DFT results

crystal & symmetry & theory & remark & magnetic moment per atom [μ_B/atom] \\
\hline
P4O9 & P21/m & r²SCAN+rVV10 & - & 0.0 \\
YCuTeS & P3m1, #156 & r²SCAN+rVV10 & - & 0.0 \\
Mg3TiSe5 & P-3m1, #164 & r²SCAN+rVV10 & the magnetic order is undecided & 0.0 \\
BiNi3O6 & Pc, #7 & r²SCAN+U+rVV10 & the magnetic order is undecided & 0.1 \\
MgCd2ZnSi4As8 & P-4, #81 & DFT-HSE06 & - & 0.0 \\
Zn4PF5 & P31m, #157 & r²SCAN+rVV10 & - & 0.0 \\
Ba2CuInS4 & P2_1, #4 & DFT-r2SCAN & - & 0.0 \\
ScRuAs & P-62m, #189 & DFT-r2SCAN & - & 0.0 \\
TaOs8C & Cmcm & DFT-r2SCAN & - & 0.0 \\
BaPt3O4 & Pm-3n, #223 & DFT-r2SCAN & - & 0.0 \\
BeBiP & Pbcm & r²SCAN+rVV10 & - & 0.0 \\
Ac2Mn3O9 & I23, #197 & DFT-r2SCAN & - & 0.0 \\
Ca3Ti3Cu4 & Pmmn & DFT-r2SCAN & - & 0.0 \\
tantalum borate & I4_1/amd, #141 & DFT-HSE06 & - & 0.0 \\
TaSiO4 & Pmma, #51 & DFT-r2SCAN & - & 0.0 \\
Heusler Ni2NbSn & - & DFT-r2SCAN & - & 0.0 \\
double perovskite La2MgSnO6 & - & DFT-r2SCAN & - & 0.0 \\
Ba2Mg(NH2)6 & R-3 & DFT-r2SCAN & - & 0.0 \\
triuranium silicide & I4/mmm, #139 & DFT-r2SCAN & the magnetic order is undecided & 0.4 \\
FeOsO4 & Cmmm, #65 & DFT-r2SCAN & - & 0.4 \\
FeWO3F3 & R3, #146 & DFT-r2SCAN & - & 0.0 \\
TiTa3N6 & P21/c & r²SCAN+rVV10 & - & 0.0 \\
Tl2Sb4S & R-3m, #166 & r²SCAN+rVV10 & - & 0.0 \\
BaTa5Ni3 & P4/nmm, #129 & DFT-r2SCAN & - & 0.0 \\
CaMnAl2O6 & P21/c & r²SCAN+U & the magnetic order is undecided & 0.3 \\
GdBi3O6 & P2/c, #13 & r²SCAN+rVV10 & - & 0.0 \\
B9C3F15 & R-3, #148 & rev-vdW-DF2 & - & 0.0 \\
NbSbSe4 & P2/m, #10 & r²SCAN+rVV10 & - & 0.0 \\
NaCuVF7 & C2/c, #15 & r²SCAN+U & - & 0.0 \\
BaSnSb2S6 & R-3 & DFT-r2SCAN & - & 0.0 \\
CuCoInO4 & P4_122, #91 & r²SCAN+U & - & 0.1 \\
Nb2Te5 & C2/m, #12 & r²SCAN+rVV10 & - & 0.0 \\